* Hg3Te2O4F4 (P-1, #2): HSE06 hybrid DFT high-frequency relative permittivity 3.02, frequency of the softest optical mode at the Brillouin-zone center 32 cm-1, frequency of the highest optical mode at the Γ point (LO–TO splitting included) 810 cm-1
* In3OBr (R3m, #160): r2SCAN meta-GGA V/N 28.5 Å³ per atom
* NaBaNiGe (Cmcm), compare: mixture: BEEF-vdW against the same mixture formation energy from competing phases (BEEF-vdW) 43 meV atom⁻¹
* CaBr2 (calcium bromide) (Pbcn, #60), temperature: 300: r²SCAN+rVV10 largest eigenvalue of κ_lat (r2SCAN, phonon BTE, T = 300 K) 1.31 W m⁻¹ K⁻¹, minimum over directions of the lattice thermal conductivity κ_l at 300 K from r2SCAN Boltzmann transport 1.07 W m⁻¹ K⁻¹, ratio of maximum to minimum directional lattice thermal conductivity at 300 K from the Boltzmann transport equation with the r2SCAN functional 1.22, average LTC at 300 K excluding isotope scattering, from r2SCAN Boltzmann transport calculations 1.18 W m⁻¹ K⁻¹, mode-averaged phonon linewidth normalized by frequency at 300 K in r2SCAN with van der Waals corrections 3.2 %, relative coherence contribution to the lattice thermal conductivity at 300 K (dispersion-corrected r2SCAN) 15 %
* Mg2In (Pnma, #62): DFT (PBEsol) net magnetization 0.00 Bohr magnetons per atom
* SrAg2GeS4 (I-42m, #121): r2SCAN meta-GGA net magnetization 0.00 Bohr magnetons per atom
* PtCu2Au7AlO2 (R3m): r²SCAN+rVV10 heat of formation -0.70 eV per atom
* CsAu3Te2 (P-3m1, #164): r2SCAN meta-GGA theoretical energy gap 2.35 eV